DFT results

- Zr₂SiGe (Pmn2₁), (010) facet, 7.0 Å thick film: GGA-PBEsol (remark: doubtful) density of states within about 0.2 eV of the Fermi energy 0.497 states/eV per atom
- GdPt₃, slab model of the (111) surface, roughly 9 Å in thickness, outermost Gd sites occupied by La: GGA-PBEsol density of states within about 0.2 eV of the Fermi energy 0.927 states/eV per atom, spin polarisation near the Fermi level 1.04 %, largest atomic spin magnetic moment 6.904 μB
- anti-CdI2-type dititanium monoxide, (101̄0) facet, 10.3 Å thick film: GGA-PBE density of states within about 0.2 eV of the Fermi energy 1.226 states/eV per atom
- indium(II) telluride (Fm3̄m): GGA-PBEsol density of states within about 0.2 eV of the Fermi energy 0.498 states/eV per atom, Fermi-surface average of v_F 9.387 10⁵ m/s
- TiVO₄ (Cmmm), (100) facet, 12.9 Å thick film: GGA-PBEsol density of states within about 0.2 eV of the Fermi energy 0.293 states/eV per atom, spin polarisation near the Fermi level 95.67 %, largest atomic spin magnetic moment 0.942 μB
- CoNiI₄ (C2/m): rev-vdW-DF2 density of states within about 0.2 eV of the Fermi energy 0.764 states/eV per atom, spin polarisation near the Fermi level 35.91 %, largest atomic spin magnetic moment 1.093 μB
- hexagonal close-packed germanium: r²SCAN density of states within about 0.2 eV of the Fermi energy 0.406 states/eV per atom, Fermi-surface average of v_F 15.25 10⁵ m/s
- WMo₂ (Fmmm): GGA-PBEsol density of states within about 0.2 eV of the Fermi energy 0.571 states/eV per atom, Fermi-surface average of v_F 7.346 10⁵ m/s
- distrontium nitride (R3̄m): DFT-LDA density of states within about 0.2 eV of the Fermi energy 0.326 states/eV per atom, Fermi-surface average of v_F 4.606 10⁵ m/s
- Ni₂GeSi (Pmm2), (110) facet, 4.5 Å thick film: GGA-PBEsol density of states within about 0.2 eV of the Fermi energy 0.389 states/eV per atom
- PtNiSi₂ (Pmn2₁): RPBE density of states within about 0.2 eV of the Fermi energy 0.266 states/eV per atom
- HfTaNbC₃ (Imm2), (010) facet, 9.0 Å thick film: GGA-PBE density of states within about 0.2 eV of the Fermi energy 0.225 states/eV per atom
- Nb₃MoS₈ (Cm), free-standing 2D crystal, 2 layers thick: PBE+D3(BJ) density of states within about 0.2 eV of the Fermi energy 0.506 states/eV per atom
- Mg₃Au (P6₃/mmc), (0001) facet, 4.3 Å thick film: GGA-PBE density of states within about 0.2 eV of the Fermi energy 0.374 states/eV per atom
- HfTiSe₄ (C2/m), free-standing 2D crystal, thickness 1 layer: DFT-LDA (remark: doubtful) density of states within about 0.2 eV of the Fermi energy 0.188 states/eV per atom
- Na3As-type trirubidium arsenide, (0001) facet, 10.9 Å thick film: DFT-LDA (remark: doubtful) density of states within about 0.2 eV of the Fermi energy 0.206 states/eV per atom
- titanium monosulphide, slab model of the (112̄0) surface, roughly 11 angstroms thick: PW91 density of states within about 0.2 eV of the Fermi energy 0.785 states/eV per atom
- Mg3Cd (Pm-3m), (111) surface, 5.0 Å film: DFT-LDA (remark: doubtful) density of states within about 0.2 eV of the Fermi energy 0.405 states/eV per atom
- Si3CGe2 (Imm2), (100) surface, 5.5 Å film: DFT-LDA density of states within about 0.2 eV of the Fermi energy 0.405 states/eV per atom
- FeCoB₂ (Pmc2₁): GGA-PBEsol density of states within about 0.2 eV of the Fermi energy 0.563 states/eV per atom, spin polarisation near the Fermi level -63.40 %, largest atomic spin magnetic moment 1.165 μB
- Y2BiO2 (I4/mmm), (101) surface, 7.4 Å film: GGA-PBEsol density of states within about 0.2 eV of the Fermi energy 0.229 states/eV per atom
- AuCuFe₂Bi₂ (P4̄m2): GGA-PBEsol density of states within about 0.2 eV of the Fermi energy 0.955 states/eV per atom, spin polarisation near the Fermi level -56.45 %, largest atomic spin magnetic moment 2.648 μB
- In₂BiTe₃ (P3̄m1): GGA-PBEsol (remark: doubtful) density of states within about 0.2 eV of the Fermi energy 0.425 states/eV per atom
- rocksalt zirconium(III) nitride: optB88-vdW density of states within about 0.2 eV of the Fermi energy 0.335 states/eV per atom, Fermi-surface average of v_F 10.19 10⁵ m/s